First-principles data

r2SCAN on HSE06 geometries gives the Mg_Si–P_Si center in 4H-silicon carbide (4H polytype, charge +1, spin 1, on the quasi-cubic site of Si and the quasi-cubic site of Si, about C1 symmetry, nucleus: C with 3 Si at 1.85 to 1.87 Å and 1 Mg at 2.15 Å, with the most spin) (remark: in a test radical the isotropic part was over 25% off the all-electron value) an isotropic ¹³C hyperfine coupling a of 36.6 MHz and an axial ¹³C hyperfine coupling b (A∥ = a + 2b) of 23.5 MHz.
DD-PBE0 on HSE06 geometries predicts that a Fe_C center in carbon (C) (Fd-3m) (charge +1, spin 1/2, about D2d symmetry, nucleus: C with 4 C at 1.51 to 1.55 Å, 2.54 Å from the atom with the most spin, mean of 4 alike) has an isotropic ¹³C hyperfine coupling a of 19.2 MHz, an axial ¹³C hyperfine coupling b (A∥ = a + 2b) of 2.74 MHz and a net spin on the atom (in its Voronoi cell) of 0.015 electrons.